compound	space group	case	theory	remark	result	observed
Ga$_2$PSb	P3m1	-	DFT-LDA	-	average volume per atom 23.6 Å³/atom	-
In$_2$BAs$_3$	P3m1	neutral indium interstitial, under +3% of biaxial strain in the (0001) plane (on the ordered crystal's own axes), 24-atom cell, from the pure elements	DFT (PBE)	-	formation energy 1.02 eV	-
IrLiCs$_2$C$_6$N$_6$	Fm$\bar{3}$m	neutral nitrogen-on-carbon antisite defect, 32-atom cell, from the pure elements	MACE-MPA-0 (machine-learned potential)	doubtful: the cell's symmetry or starting geometry may have kept it from a lower structure	formation energy 0.20 eV	-
W$_2$Se$_3$Te	C2/m	2D form, 2 layers	r²SCAN+D3(BJ)	-	cleaving energy 0.47 J/m2	-
Cu$_2$Pt	P2$_1$/m	-	DFT (PBEsol)	-	E$_f$ -0.11 eV per atom	-
SiC	R-3m	(11-20) surface, 13.9 Å film	DFT (PBEsol)	-	WF 4.87 eV	SiC (phase not stated): work function = 3.5 eV (effective Richardson value, thermionic emission)
FeMn	Pm$\bar{3}$m	-	DFT (PBEsol)	-	E$_f$ 0.08 eV per atom	-
Fe$_2$PCl	P4mm	2D form, 3 layers	rev-vdW-DF2	doubtful	mean nearest-neighbor separation 2.186 Å; thickness between the outermost atoms 12.47 Å; mean interlayer spacing ⟨d⟩ 4.998 Å	-
VHfO$_4$	Pmn2$_1$	neutral oxygen vacancy (next to 1 V), 24-atom cell	r2SCAN meta-GGA	doubtful: a label or description may not fit the structure that was computed	net spin magnetisation per cell 6 μ_B; maximum local spin moment 1.672 μ_B	-
LiFeP	P4/nmm	(100) surface, 3.6 Å film	DFT (PBE)	doubtful	WF 4.01 eV	-
Lu$_2$O$_3$	P$\bar{3}$m1	(0001) face, 5.6 Å film	DFT (PBEsol)	-	mean nearest-neighbor separation 2.204 Å; film thickness (nucleus to nucleus) 4.103 Å; closest atom–atom distance 2.135 Å	-
NbCo$_3$Li$_2$O$_8$	R$\bar{3}$m	-	HSE06 hybrid DFT	-	calculated largest energy gap near the Fermi level 3.639 eV; calculated HOMO-LUMO energy gap ΔE$_{HL}$ 3.639 eV	-
AlRhCo	P3m1	-	revPBE	-	DOS within ~0.2 eV of E$_F$ 0.882 states/eV per atom; mean Fermi velocity ⟨v$_F$⟩ 2.970 10⁵ m/s; spin polarization near the Fermi level -37.39 %; maximum local spin moment 1.018 μ_B	-
IrTe$_2$	C2/m	(010) face, 8.0 Å film	RPBE	-	DOS within ~0.2 eV of E$_F$ 0.466 states/eV per atom	-
Mo$_2$W$_2$Se$_7$Te	P3m1	neutral molybdenum vacancy (next to 6 Se), 36-atom cell, from the pure elements	MACE-MPA-0+D3(BJ) (machine-learned potential)	-	formation energy 3.81 eV	-
Sc$_3$ThAs$_4$	Pm$\bar{3}$m	neutral thorium vacancy, 32-atom cell	DFT-LDA	-	DOS within ~0.4 eV of E$_F$ 0.262 states/eV per atom	-
NbS2	P63/mmc	neutral S interstitial, 24-atom cell	DFT-LDA	doubtful	DOS within ~0.4 eV of E$_F$ 0.437 states/eV per atom	-
Sb2S3	C2/m	Mg substituting for Sb (3-fold site), 1 in 12	rev-vdW-DF2	-	energy of substitution -1.50 eV	-
CuLiS	P4$_2$/mmc	(101) face, 12.7 Å film	PBE+D3	doubtful: it includes the strain energy of another functional's geometry	surface energy per unit area 0.81 J/m2	-
Cu	Fm-3m	(311) surface, 7.5 Å film	DFT (PBE)	-	DOS within ~0.2 eV of E$_F$ 0.294 states/eV per atom	-
Nb$_2$S$_3$Se	P3m1	-	PBE+D3(BJ)	-	unit-cell parameter a 3.333 Å; cell length c 12.07 Å	-
VO$_2$(R)	-	(001) face, 5.6 Å film	DFT (PBEsol)	-	DOS within ~0.2 eV of E$_F$ 0.491 states/eV per atom; spin polarization near the Fermi level 93.25 %; maximum local spin moment 0.809 μ_B	-
AlMg	R$\bar{3}$m	(10$\bar{1}$0) face, 3.5 Å film	DFT (PBEsol)	-	WF 3.83 eV	-
InGaSb2	Pmn21	(100) surface, 8.9 Å film	DFT (PBE)	-	CBM depth below vacuum 3.77 eV	-
Pt4GeSi3	Pm	-	optB88-vdW	-	DOS within ~0.4 eV of E$_F$ 0.265 states/eV per atom	-
orthorhombic MgSiN2	Pna21	(100) surface, 8.0 Å film	PET-OMat-S+D3(BJ) (machine-learned potential)	-	surface energy per unit area 2.31 J/m2	-
TiCl$_3$	-	2D form	DFT (PBE)	-	calculated largest energy gap near the Fermi level 2.565 eV; calculated HOMO-LUMO energy gap ΔE$_{HL}$ 0.069 eV	-
In$_3$Al	I4/mmm	-	DFT (PBEsol)	doubtful	DOS within ~0.4 eV of E$_F$ 0.425 states/eV per atom	-
Li$_5$Na$_3$Se$_4$	P$\bar{4}$3m	-	PBE+D3	-	direction-averaged hole mass m$_h$ (harmonic mean) 0.701 m_e	-
Ga$_2$AsSb	P3m1	(11$\bar{2}$0) face, 8.4 Å film	r2SCAN meta-GGA	-	calculated minimum vertical band gap 1.503 eV	bulk GaAs0.5Sb0.5 (alloy, F-43m): band gap = 0.81 eV
GeSi$_2$	P1	substitutional boron on the silicon site (site 2 of 8), 1 in 16	DFT (PBEsol)	doubtful: it includes the strain energy of another functional's geometry	energy of substitution 0.59 eV	-
ZnMg$_4$S$_5$	C2/m	(100) face, 10.6 Å film	r2SCAN meta-GGA	doubtful: it includes the strain energy of another functional's geometry	surface energy per unit area 1.22 J/m2	-